Computed values

* (101)-oriented α-cristobalite SiO2 with 4.9 single surface silanol groups per square nanometer, etch step (*CH2)SiF(CH3)2 + HCl(g) → *CH3 + SiClF(CH3)2(g) (HCl breaking the last Si-C back bond), 1.63 nm² cell: transition-state theory on HSE06-D3(BJ)//r2SCAN+rVV10 with a CCSD(T) cluster correction (remark: r2SCAN+rVV10 missed its lab check on barriers) log10 of the rate of crossing the barrier in s⁻¹ (from the gas at 1 Torr, per free site, 25 °C) -26.1, log10 of the rate of crossing the barrier in s⁻¹ (from the gas at 1 Torr, per free site, 250 °C) -13.9, log10 of the rate of crossing the barrier in s⁻¹ (from the gas at 1 Torr, per free site, 600 °C) -7.3, log10 of the rate constant of crossing the barrier in s⁻¹ (from the adsorbed state, 25 °C) -22.3, log10 of the rate constant of crossing the barrier in s⁻¹ (from the adsorbed state, 250 °C) -7.5, log10 of the rate constant of crossing the barrier in s⁻¹ (from the adsorbed state, 600 °C) 0.3
* Ge(100)-(2×1), with one SH and one H on each dimer, and every SH on the same side of the row, etch step (*Ge)2(*GeH)Ge(SH) + HBr(g) → (*Ge)2GeBr(SH) + *GeH2 (HBr breaking the Ge-Ge dimer bond), at a site where one Ge atom starts bonded to S at 2.26, Ge at 2.45, Ge at 2.46, Ge at 2.50 Å, 1.28 nm² cell: transition-state theory on RPBE//r2SCAN+rVV10 (remark: r2SCAN+rVV10 missed its lab check on barriers; a lower path may exist) log10 of the rate of crossing the barrier in s⁻¹ (from the gas at 1 Torr, per free site, 25 °C) -21.3, log10 of the rate of crossing the barrier in s⁻¹ (from the gas at 1 Torr, per free site, 250 °C) -11.0, log10 of the rate of crossing the barrier in s⁻¹ (from the gas at 1 Torr, per free site, 600 °C) -5.3
* β-ZrF4(100), ligand transfer F* + SiCl4 → Cl* + SiFCl3, which hands Cl to a top Zr atom (originally bonded to 6 F; already with 2 Cl in place of as many F), 1.54 nm² cell: transition-state theory on RPBE//r2SCAN+rVV10 (remark: r2SCAN+rVV10 missed its lab check on barriers) log10 of the rate of crossing the barrier in s⁻¹ (from the gas at 1 Torr, per free site, 150 °C) -29.2, log10 of the rate of crossing the barrier in s⁻¹ (from the gas at 1 Torr, per free site, 250 °C) -23.5, log10 of the rate of crossing the barrier in s⁻¹ (from the gas at 1 Torr, per free site, 350 °C) -19.5
* (100)-(2×1) Si0.5Ge0.5 with one Cl on each dimer atom, etch step Cl2(g) → Cl (held as an anion, near the surface but with no covalent bond to it) + Cl (on its neighbour Si and a further Ge), with the surface's Si-Ge parted (the first reaction of Cl2 near the Si-Si back bond of (*Ge)(*Si)SiCl2; once the site has reacted with 1 Cl2), 1.22 nm² cell: transition-state theory on RPBE//r2SCAN+rVV10 (remark: r2SCAN+rVV10 missed its lab check on barriers; a higher saddle may lie on the way; another bond may react more easily; includes the strain of a crowded layer; one random arrangement of the alloy) log10 of the rate of crossing the barrier in s⁻¹ (from the gas at 1 Torr, per free site, 25 °C) -21.9, log10 of the rate of crossing the barrier in s⁻¹ (from the gas at 1 Torr, per free site, 250 °C) -11.4, log10 of the rate of crossing the barrier in s⁻¹ (from the gas at 1 Torr, per free site, 600 °C) -5.6
* clean InN (11-20), reaction N2H4(g) → NH2* + NH2* (dissociative adsorption; NH2 goes to the N atom and NH2 to the In atom) at two bonded surface atoms (bare In and bare N), 1.40 nm² cell: transition-state theory on RPBE//r2SCAN+rVV10 (remark: r2SCAN+rVV10 missed its lab check on barriers; a higher saddle may lie on the way) log10 of the rate of crossing the barrier in s⁻¹ (from the gas at 1 Torr, per free site, 550 °C) -10.3, log10 of the rate of crossing the barrier in s⁻¹ (from the gas at 1 Torr, per free site, 700 °C) -8.4, log10 of the rate constant of crossing the barrier in s⁻¹ (from the adsorbed state, 400 °C) -8.3, log10 of the rate constant of crossing the barrier in s⁻¹ (from the adsorbed state, 550 °C) -4.2, log10 of the rate constant of crossing the barrier in s⁻¹ (from the adsorbed state, 700 °C) -1.3
* Si(001)-(2×1) with all other surface sites capped by H, reaction Si2Cl6(g) → Si2Cl5* + Cl* (dissociative adsorption) at neighbouring atoms of two dimers in one row (bare Si and bare Si), 2.36 nm² cell: transition-state theory on r2SCAN+rVV10 (remark: this method missed its lab check on barriers) log10 of the rate of crossing the barrier in s⁻¹ (from the gas at 1 Torr, per free site, 400 °C) 1.3, log10 of the rate of crossing the barrier in s⁻¹ (from the gas at 1 Torr, per free site, 600 °C) 1.1, log10 of the rate of crossing the barrier in s⁻¹ (from the gas at 1 Torr, per free site, 800 °C) 1.0, log10 of the rate of crossing the barrier in s⁻¹ (from the gas at 1 Torr, per free site, 1000 °C) 0.9, log10 of the rate constant of crossing the barrier in s⁻¹ (from the adsorbed state, 400 °C) 10.0, log10 of the rate constant of crossing the barrier in s⁻¹ (from the adsorbed state, 600 °C) 10.5
* sixfold-coordinated site on ScF3(100), ligand transfer F* + HCl → Cl* + HF, which hands Cl to a top Sc atom (originally bonded to 6 F), 1.62 nm² cell: transition-state theory on ωB97M-V//r2SCAN+rVV10 (remark: r2SCAN+rVV10 missed its lab check on barriers; a barrierless path may exist; a higher saddle may lie on the way; a lower path may exist; the products lie above the transition state) log10 of the rate of crossing the barrier in s⁻¹ (from the gas at 1 Torr, per free site, 250 °C) 4.5, log10 of the rate of crossing the barrier in s⁻¹ (from the gas at 1 Torr, per free site, 350 °C) 4.1, log10 of the rate constant of crossing the barrier in s⁻¹ (from the adsorbed state, 150 °C) 11.0, log10 of the rate constant of crossing the barrier in s⁻¹ (from the adsorbed state, 250 °C) 11.2, log10 of the rate constant of crossing the barrier in s⁻¹ (from the adsorbed state, 350 °C) 11.3
* otherwise H-covered 3C-SiC(001)-2×1, reaction SiCl2(g) + CH3* → CH2(SiHCl2)* (insertion in a surface bond) at a surface Si atom, a neighbouring Si bears H, 1.52 nm² cell: transition-state theory on ωB97M-V//r2SCAN+rVV10 (remark: not checked against measurements) log10 of the rate of crossing the barrier in s⁻¹ (from the gas at 1 Torr, per free site, 1100 °C) -4.9, log10 of the rate of crossing the barrier in s⁻¹ (from the gas at 1 Torr, per free site, 1350 °C) -3.7, log10 of the rate of crossing the barrier in s⁻¹ (from the gas at 1 Torr, per free site, 1600 °C) -2.9, log10 of the rate constant of crossing the barrier in s⁻¹ (from the adsorbed state, 1100 °C) 4.7